DFT results

We ran DFT (r2SCAN) on CuScSnTe2Se (Cmcm) and found that its CBM effective mass is 0.66 m0.

When C6H18ClN3O7S (P31c) is calculated with r²SCAN+rVV10, the CBM effective mass is 0.54 m0.

When ZnTiSb2O6 (Pm) is calculated with DFT (r2SCAN), the CBM effective mass is 3.90 m0.

We ran r²SCAN+rVV10 on Tb3NTe3 (P21/c) and found that its CBM effective mass is 1.10 m0.

We ran DFT (r2SCAN) on Cs2RbScF6 (I4/m) and found that its CBM effective mass is 0.48 m0.

We ran r²SCAN+U+rVV10 on CsYFeCl6 (C2) and found that its CBM effective mass is 26.00 m0.

We ran DFT (r2SCAN) on K4OsO4 (C2/m) and found that its CBM effective mass is 15.00 m0.

We ran DFT (r2SCAN) on KLiWO4 (Cc) and found that its CBM effective mass is 1.20 m0.